Computed values

compound; symmetry; case; functional; electron affinity [eV]
(1 1 1)-oriented FeSi-type ruthenium monosilicide surface; No. 198; terminated by a half-occupied layer of Ru, with Si beneath, from the bulk band edges; r2SCAN; 4.6
stannite Cu2ZnSiTe4; I-42m; (110) surface, ending in half a plane of Cu2Te2 over ZnSiTe2, from the bulk band edges; r2SCAN+rVV10; 4.4
(11-20)-oriented In1 Mg2 O6 Sb1 surface; No. 146; O-terminated, with O, O and Mg2InSb beneath, from the bulk band edges; HSE06; 4.7
(1 0 1)-oriented Li2Ag4P6O18·2H2O surface; No. 2; H-terminated, with a half-occupied layer of O, Li, AgH, O and O beneath, from the bulk band edges; r2SCAN; 2.5
(01-120)-oriented Cd4 Te5 Zn1 surface; No. 160; Cd4 Te5 Zn1-terminated, with Cd4 Te5 Zn1 beneath, from the bulk band edges; HSE06; 4.0
(11-20)-oriented Fe1 Mg2 Nb1 O6 surface; No. 146; O-terminated, with O, O and Mg2FeNb beneath, from the bulk band edges; r2SCAN+U; 4.3
(1 0 0)-oriented Mo1 O6 Si2 surface; No. 15; O-terminated, with Mo beneath, from the bulk band edges; HSE06; 4.1
(2 1 0)-oriented cubic inverse perovskite Ca3GeO surface; -; terminated by a half-occupied layer of CaGe, with Ca2O beneath, from the bulk band edges; r2SCAN; 2.4